VIr7 (space group Fm-3m, cubic) | DFT (r2SCAN) | shear elastic modulus: 239 GPa | elastic modulus: 586 GPa | Poisson's coefficient ν: 0.23 | crystal density: 20.6 g cm⁻³ | K: 356 GPa | universal elastic anisotropy index: 0.25
Nd(SO4)(OH) (space group P21/c) | DFT (r2SCAN) | shear elastic modulus: 37.0 GPa | elastic modulus: 97.4 GPa | Poisson's coefficient ν: 0.32 | crystal density: 4.64 g cm⁻³ | K: 88.5 GPa | universal elastic anisotropy index: 1.7
MoRh3Ga2 (space group P4/mmm, tetragonal) | DFT (r2SCAN) | shear elastic modulus: 100 GPa | elastic modulus: 263 GPa | Poisson's coefficient ν: 0.32 | crystal density: 10.9 g cm⁻³ | K: 240 GPa | universal elastic anisotropy index: 1.1
Heusler Ni2MnSb | DFT (r2SCAN) | shear elastic modulus: 28.7 GPa | elastic modulus: 81.0 GPa | Poisson's coefficient ν: 0.41 | crystal density: 8.91 g cm⁻³ | K: 149 GPa | universal elastic anisotropy index: 25
Ca3Au (space group Cmcm) | DFT (r2SCAN) | shear elastic modulus: 10.6 GPa | elastic modulus: 28.1 GPa | Poisson's coefficient ν: 0.32 | crystal density: 3.99 g cm⁻³ | K: 26.0 GPa | universal elastic anisotropy index: 0.80
La4Mn3Sb8 (space group I-42m, tetragonal) | r2SCAN+rVV10 | shear elastic modulus: 35.2 GPa | elastic modulus: 88.0 GPa | Poisson's coefficient ν: 0.25 | crystal density: 6.74 g cm⁻³ | K: 57.7 GPa | universal elastic anisotropy index: 0.48
C8H2O4Cl4 (space group P21/c, monoclinic) | r2SCAN+rVV10 | shear elastic modulus: 9.1 GPa | elastic modulus: 22.3 GPa | Poisson's coefficient ν: 0.22 | crystal density: 2.08 g cm⁻³ | K: 11.9 GPa | universal elastic anisotropy index: 4.1
orthorhombic perovskite cadmium titanate (space group Pnma, orthorhombic) | DFT (r2SCAN) | shear elastic modulus: 98.4 GPa | elastic modulus: 255 GPa | Poisson's coefficient ν: 0.30 | crystal density: 6.30 g cm⁻³ | K: 211 GPa | universal elastic anisotropy index: 0.03; vs measured: shear modulus 98 GPa (perovskite, isotropic aggregate), density 6.5 g/cm³ (orthorhombic, 298 K), bulk modulus 212 GPa (perovskite, adiabatic aggregate value)
Sc4Au3In (space group R-3m, rhombohedral) | DFT (r2SCAN) | shear elastic modulus: 35.0 GPa | elastic modulus: 94.2 GPa | Poisson's coefficient ν: 0.35 | crystal density: 9.16 g cm⁻³ | K: 103 GPa | universal elastic anisotropy index: 0.60
MoBe22 (space group Fd-3m, cubic) | DFT (r2SCAN) | shear elastic modulus: 160 GPa | elastic modulus: 344 GPa | Poisson's coefficient ν: 0.07 | crystal density: 2.53 g cm⁻³ | K: 134 GPa | universal elastic anisotropy index: 0.01; vs measured: density 2.485 g/cm³ (X-ray density)
Zr3Cu4Si6 (space group I4/mmm) | DFT (r2SCAN) | shear elastic modulus: 94.0 GPa | elastic modulus: 231 GPa | Poisson's coefficient ν: 0.23 | crystal density: 5.95 g cm⁻³ | K: 141 GPa | universal elastic anisotropy index: 0.27
Ti6Fe7Al16 (space group Fm-3m) | DFT (r2SCAN) | shear elastic modulus: 83.9 GPa | elastic modulus: 205 GPa | Poisson's coefficient ν: 0.22 | crystal density: 4.42 g cm⁻³ | K: 122 GPa | universal elastic anisotropy index: 0.79
CaLaCuS3 (space group Pnma, orthorhombic) | DFT (r2SCAN) | shear elastic modulus: 35.2 GPa | elastic modulus: 90.4 GPa | Poisson's coefficient ν: 0.28 | crystal density: 4.41 g cm⁻³ | K: 69.6 GPa | universal elastic anisotropy index: 0.41
HfRu4Al3 (space group Pmmm, orthorhombic) | DFT (r2SCAN) | shear elastic modulus: 106 GPa | elastic modulus: 274 GPa | Poisson's coefficient ν: 0.29 | crystal density: 9.69 g cm⁻³ | K: 215 GPa | universal elastic anisotropy index: 0.02
Fe2Rh9Ir (space group P4/mmm, tetragonal) | DFT (r2SCAN) | shear elastic modulus: 140 GPa | elastic modulus: 357 GPa | Poisson's coefficient ν: 0.27 | crystal density: 12.5 g cm⁻³ | K: 261 GPa | universal elastic anisotropy index: 0.42
AuC3NH5Cl (space group P21/m, monoclinic) | r2SCAN+rVV10 | shear elastic modulus: 4.8 GPa | elastic modulus: 12.8 GPa | Poisson's coefficient ν: 0.34 | crystal density: 3.67 g cm⁻³ | K: 12.5 GPa | universal elastic anisotropy index: 3.8